Simulation summary

Task: estimate the DFT (r2SCAN) result for Hf12TiN7F (P1) (NM calculation).
Answer: energy of formation -1.43 eV per atom

Task: estimate the DFT (r2SCAN) result for LiMg2 intermetallic (P-3m1).
Answer: energy of formation -0.01 eV per atom

Task: estimate the DFT (PBEsol) result for titanium nitride (Ti6N5) (C2/m).
Answer: energy of formation -1.85 eV per atom

Task: estimate the hybrid DFT (HSE06) result for Nd3HoO6 (R-3).
Answer: energy of formation -3.54 eV per atom

Task: estimate the r2SCAN+rVV10 result for InSnBr3 (R3c).
Answer: energy of formation -0.76 eV per atom

Task: estimate the DFT (r2SCAN) result for strontium iridium oxide (Sr2IrO5) (Pnma).
Answer: energy of formation -2.06 eV per atom

Task: estimate the DFT (r2SCAN) result for TmY3Bi8Ta4O28 (P2/m).
Answer: energy of formation -2.48 eV per atom

Q: What does DFT (PBEsol) give for B20 CrSi?
A: The energy of formation is -0.37 eV per atom.
As measured, it has a formation enthalpy of -53.6 kJ/mol.

Q: What does DFT (r2SCAN) give for Fe6CoAl intermetallic (R-3m)?
A: The energy of formation is -0.13 eV per atom.

Q: What does DFT (r2SCAN) give for actinium germanide (AcGe2) (I4_1/amd)?
A: The energy of formation is -0.71 eV per atom.

Task: estimate the r2SCAN+rVV10 result for Y10Sb3Te3 (P-62m).
Answer: energy of formation -1.13 eV per atom

Q: What does r2SCAN+U+rVV10 give for Mg6MnO8 (Fm-3m)?
A: The energy of formation is -2.85 eV per atom.

Q: What does DFT (r2SCAN) give for ordered NaBr0.5Cl0.5 (R-3m)?
A: The energy of formation is -1.95 eV per atom.

Q: What does DFT (r2SCAN) give for L12 Pd3Au (Pm-3m)?
A: The energy of formation is -0.06 eV per atom.

Task: estimate the HSEsol result for gallium bismuth phosphide (Ga2BiP) (I-42d).
Answer: energy of formation -0.21 eV per atom

Q: What does DFT (r2SCAN) give for Ca3Se2S (Immm)?
A: The energy of formation is -2.36 eV per atom.

Q: What does r2SCAN+rVV10 give for ZnC2S2O6F6 (R-3)?
A: The energy of formation is -1.60 eV per atom.

Q: What does r2SCAN+rVV10 give for KPtIn3 intermetallic (Pnma)?
A: The energy of formation is -0.41 eV per atom.

Q: What does DFT (r2SCAN) give for rubidium molybdenum sulfide (RbMo3S3) (P6_3/m)?
A: The energy of formation is -0.96 eV per atom.

Q: What does DFT (r2SCAN) give for copper scandium oxide (Cu5Sc5O13) (P1)?
A: The energy of formation is -2.37 eV per atom.

Q: What does DFT (r2SCAN) give for praseodymium yttrium vanadium oxide (PrY7V8O32) (I-4)?
A: The energy of formation is -3.26 eV per atom.

Q: What does r2SCAN+rVV10 give for strontium gallium telluride (SrGa2Te4) (Cccm)?
A: The energy of formation is -0.88 eV per atom.

Q: What does DFT (r2SCAN) give for In6TeO12 (R-3)?
A: The energy of formation is -1.72 eV per atom.

Task: estimate the HSEsol result for Bi4O4Se3 (Amm2).
Answer: energy of formation -0.83 eV per atom